First-principles data

SiH4 adsorbed on amorphous SiO2 film surface with an areal OH density of 4.1/nm² (1.45 nm² cell, gas at 10 Pa) was studied in transition-state theory on rev-vdW-DF2//r²SCAN+rVV10 (remark: not checked against measurements; one patch of a glass that a learned potential made; the slab has a lower form), where its base-10 logarithm of the equilibrium fractional coverage of the intact adsorbate at 250 °C, without reactions equals -7.6. MoCl5 adsorbed on a full inhibitor layer of butyl(dimethylamino)dimethylsilane (bound by SiMe2(nBu)(NMe2) → SiC8H20N* + ½ H2; 2.0 per nm²) on bare W(110) slab (1.48 nm² cell, gas at 10 Pa) was studied in transition-state theory on optB88-vdW//r²SCAN+rVV10 (remark: not checked against measurements; its electronic state is in doubt; the inhibitors move aside, over an unknown barrier; with estimated vibrations), where its base-10 logarithm of the equilibrium fractional coverage of the intact adsorbate at 400 °C, without reactions equals 0.0. Within transition-state theory on ωB97M-V//r²SCAN+rVV10, benzenethiol adsorbed on a-Si3N4 with 4.3 NH2/nm² and 4.3 NH/nm² (1.16 nm² cell, gas at 10 Pa) (remark: not checked against measurements; one patch of a glass that a learned potential made; the slab has a lower form) is found to have a base-10 logarithm of the equilibrium fractional coverage of the intact adsorbate at 250 °C, without reactions of -5.7. Tricarbonyl(trimethylenemethane)ruthenium adsorbed on a full inhibitor layer of butylphosphonic acid (bound by BuPO3H2 + OH* → PC4H10O3* + H2O; 4.5 per nm²), less one molecule per cell, on hydroxylated m-ZrO2(-111) slab carrying 4.5 bridging OH per nm² (1.33 nm² cell, gas at 10 Pa) was studied in transition-state theory on ωB97M-V//r²SCAN+rVV10 (remark: not checked against measurements; the reference layer relaxed to a lower form; with estimated vibrations), where its base-10 logarithm of the equilibrium fractional coverage of the intact adsorbate at 250 °C, without reactions equals -8.1. (cyclopentadienyl)tris(dimethylamido)hafnium adsorbed on a full inhibitor layer of benzenethiol (bound by PhSH + OH* → C6H5S* + H2O; 4.2 per nm²) on amorphous HfO2 with 6.7 OH per nm² (1.19 nm² cell, gas at 10 Pa) was studied in transition-state theory on ωB97M-V//r²SCAN+rVV10 (remark: not checked against measurements; one patch of a glass that a learned potential made; with estimated vibrations), where its base-10 logarithm of the equilibrium fractional coverage of the intact adsorbate at 250 °C, without reactions equals -7.0. H2O adsorbed on a full inhibitor layer of acetic acid (bound by AcOH → C2H3O2* + ½ H2; 7.6 per nm²) on bare Ru(0001) (1.57 nm² cell, gas at 10 Pa) was studied in transition-state theory on optB88-vdW//r²SCAN+rVV10 (remark: r2SCAN+rVV10 missed its lab check on layers' densities and losses; includes a rearrangement of the surface), where its base-10 logarithm of the equilibrium fractional coverage of the intact adsorbate at 250 °C, without reactions equals -9.4. Within transition-state theory on rev-vdW-DF2//r²SCAN+rVV10, H2 adsorbed on a full inhibitor layer of 1,2,4-triazole (bound by triazole + OH* → C2H2N3* + H2O; 2.7 per nm²) on amorphous Al2O3 film surface with an areal OH density of 7.2/nm² (1.11 nm² cell, gas at 10 Pa) (remark: r2SCAN+rVV10 missed its lab check on layers' densities and losses; one patch of a glass that a learned potential made; the slab has a lower form) is found to have a base-10 logarithm of the equilibrium fractional coverage of the intact adsorbate at 250 °C, without reactions of -9.5. Within transition-state theory on rev-vdW-DF2//r²SCAN+rVV10, bis(ethylcyclopentadienyl)ruthenium adsorbed on a full inhibitor layer of aniline (bound by aniline → C6H6N* + ½ H2; 4.5 per nm²) on bare TiN(100) (1.78 nm² cell, gas at 10 Pa) (remark: not checked against measurements; with estimated vibrations) is found to have a base-10 logarithm of the equilibrium fractional coverage of the intact adsorbate at 250 °C, without reactions of -10.4. Within transition-state theory on r²SCAN+rVV10, bis(ethylbenzene)molybdenum adsorbed on a full inhibitor layer of butanethiol (bound by BuSH → C4H9S* + ½ H2; 5.9 per nm²), less one molecule per cell, on bare Mo(110) slab (1.54 nm² cell, gas at 10 Pa) (remark: not checked against measurements; a structure isn't fully relaxed; with estimated vibrations) is found to have a base-10 logarithm of the equilibrium fractional coverage of the intact adsorbate at 250 °C, without reactions of -9.2. Within transition-state theory on optB88-vdW//r²SCAN+rVV10, tetrakis(dimethylamido)hafnium adsorbed on a full inhibitor layer of pyrrole (bound by pyrrole → C4H4N* + ½ H2; 4.0 per nm²) on bare Cu(111) slab (1.48 nm² cell, gas at 10 Pa) (remark: not checked against measurements; with estimated vibrations) is found to have a base-10 logarithm of the equilibrium fractional coverage of the intact adsorbate at 250 °C, without reactions of -5.9. HfCl4 adsorbed on a full inhibitor layer of trimethoxy(propyl)silane (bound by Si(nPr)(OMe)3 → SiC6H15O3* + ½ H2; 1.8 per nm²), less one molecule per cell, on bare Pt(111) slab (1.67 nm² cell, gas at 10 Pa) was studied in transition-state theory on r²SCAN+rVV10 (remark: not checked against measurements; with estimated vibrations), where its base-10 logarithm of the equilibrium fractional coverage of the intact adsorbate at 250 °C, without reactions equals 0.0. Within transition-state theory on optB88-vdW//r²SCAN+rVV10, tetrakis(dimethylamido)molybdenum adsorbed on amorphous Ta2O5 film surface with an areal OH density of 4.7/nm² (1.27 nm² cell, gas at 10 Pa) (remark: not checked against measurements; one patch of a glass that a learned potential made; the slab has a lower form) is found to have a base-10 logarithm of the equilibrium fractional coverage of the intact adsorbate at 250 °C, without reactions of -5.4.